{"formula": "Si (elemental silicon)", "case": "pair made of a substitutional Pt atom and a substitutional Zn atom, charge -1, spin 1/2, about Cs symmetry, nucleus: Pt with 3 Si at 2.32 to 2.34 Å and 1 Zn at 2.54 Å, part of the defect and with the most spin", "xc": "DD-PBE0 on HSE06 geometries", "remark": "sensitive to the k-mesh", "spin-up minus spin-down electron count in the atom's Voronoi cell [electrons]": 0.205}
{"formula": "cubic ordered AlSb0.75As0.25", "sg": "P-43m, #215", "case": "Se substituting for Sb, an ordered alloy, with the pure elements as reservoirs", "xc": "rev-vdW-DF2 with HSE06 band edges", "remark": "not checked against measurements", "E_form (E_F at midgap) [eV]": -0.85, "defect charge state q (E_F at midgap) [e]": 1}
{"formula": "monoclinic hafnium(IV) oxide", "case": "pair made of In substituting for Hf and Ti substituting for Hf, in its lowest form at each charge", "xc": "r²SCAN", "remark": "the pair may not be bound; the supercell may bias an open shell's anisotropy; not checked against measurements", "rate of change of the formation energy with equibiaxial tensile strain in (001), charge -3, Fermi level at the top of the valence band [meV/%]": -173, "dE_f/dε (uniaxial stress ∥ [100], tensile ε > 0, q = -3, E_F = E_VBM) [meV/%]": -169}
{"formula": "bare, unpassivated (001) surface of the C54 polymorph of TiSi2", "case": "surface Ti atom (bonded to 8 Si, and to Cl and Al of the adsorbate; 0.1 Å above the adsorbate-free surface's top heavy atom) beside reacted AlMeCl2 (inserted into a surface bond), coverage 0.64 per nm²", "xc": "r2SCAN ΔSCF on r2SCAN+rVV10 geometries", "remark": "its lab check passed, but had no case like this; the thin slab distorts; the surface is metastable, as it has a lower form; other products may be lower", "binding energy offset of the titanium 2p3/2 photoemission peak from the substrate's own peak [eV]": 0.81, "initial-state contribution to the substrate-referenced titanium 2p3/2 binding-energy shift [eV]": 1.25, "ΔBE_final(Ti 2p3/2) vs. substrate peak [eV]": -0.44}